Computed values

bare copper(111) versus amorphous SiO2, OH coverage 4.1 nm⁻², initial uptake of bis(cyclopentadienyl)cobalt after the inhibitor acetylacetone (enol) (100 Pa; a layer with a one-molecule gap in each cell wherever it stays), precursor pressure at the surface 10 Pa
functional: transition-state theory on rev-vdW-DF2//r²SCAN+rVV10 (no better than guessing on published processes)
remark: this method missed its lab check on sticking probabilities; first steps on ideal surfaces, not a film's selectivity; one patch of a glass that a learned potential made; the slab has a lower form; this approach missed its lab check on selectivity; uptake on Cu(111) is rough
log10 of the ratio of the uptake rate on Cu(111) to that on SiO2 at 150 °C: 6.7
log10 of the ratio of the uptake rate on Cu(111) to that on SiO2 at 250 °C: 4.2
log10 of the ratio of the uptake rate on Cu(111) to that on SiO2 at 350 °C: 2.6